DFT results

Crystal & System & Method & Remark & Result \\
\hline
amorphous InGaZnO_x (In/Ga/Zn molar ratio 2/1/3) & O atom (bonded to 1 In, 1 Ga and 1 Zn at 1.82 to 2.05 Å), defect-free, quenched sample 1 & HSE06 on r2SCAN geometries & such values missed their lab check; a learned potential made the glass & ¹⁷O C_Q 4.80 MHz \\
one chlorine atom introduced into the amorphous Ti$_{35}$Si$_{22}$N$_{43}$ structure & mean over cells, most stable site half filled in equilibrium with ideal Cl2 gas & PBEsol on rescaled r2SCAN geometries & not checked against measurements; a most stable site has a host atom moved to another place, and a lower one may have been missed; the glass itself settled at a site, which makes this unsure; a learned potential made the glass & base-10 logarithm of the gas pressure in bar at 25 °C -41.5; base-10 logarithm of the gas pressure in bar at 100 °C -31.4; base-10 logarithm of the gas pressure in bar at 400 °C -13.5 \\
substitutional Ti on an Zn site near the amorphous HfO$_2$/amorphous InGaZn$_4$O$_7$ interface & 2.0 Å into the amorphous InGaZn4O7 from interface 1 & r2SCAN & one site in one model; shallow levels aren't counted & stable charge state q for any E$_F$ in the a-InGaZn$_4$O$_7$ gap 2 e \\
wurtzite GaN doped with 8.33% Y on the cation sites & stress-free, one quasi-random Ga44Y4N48 cell & r2SCAN+rVV10 & this method missed its lab check & ε$_∞$ perpendicular to c 5.59; ε$_∞$ parallel to c 5.73 \\